Simulation summary

[DFT-PBE] YInGa4N6 in Cm: distance from yttrium to the closest atom in its first coordination shell = 2.258 angstrom, largest Y–ligand distance in the first coordination shell = 2.328 angstrom
[DFT-PBE] YSc2N3 in C2/m: distance from yttrium to the closest atom in its first coordination shell = 2.378 angstrom, largest Y–ligand distance in the first coordination shell = 2.381 angstrom
[DFT-PBE] YScGa4N6 in Cm: distance from yttrium to the closest atom in its first coordination shell = 2.247 angstrom, largest Y–ligand distance in the first coordination shell = 2.361 angstrom